{"formula": "hexagonal boron nitride", "case": "C_B–V_B, at the measured lattice, charge -1, spin 1/2, about Cs symmetry, nucleus: B with 3 N at 1.38 to 1.47 Å, 2.86 Å from the atom with the most spin", "xc": "r2SCAN on HSE06 geometries", "remark": "in a test radical the isotropic part was over 25% off the all-electron value", "isotropic hyperfine parameter a for ¹¹B [MHz]": -11.8, "dipolar hyperfine coupling T of ¹¹B (A∥ = a_iso + 2T) [MHz]": 3.18}